Computed values

At the PET-OMat-S (machine-learned potential) level, ordered LaScHf<sub>0.5</sub>Zr<sub>0.5</sub>Pt<sub>2</sub> (space group C222) shows an energy of formation of -0.97 eV per atom.
At the HSE06 level, a slab model of the (110) surface of Ag<sub>8</sub>ScZn<sub>2</sub> (about 8 Å thick (on the ordered crystal's own axes), with Au for the outermost Ag) shows a computed band gap of 0.00 eV.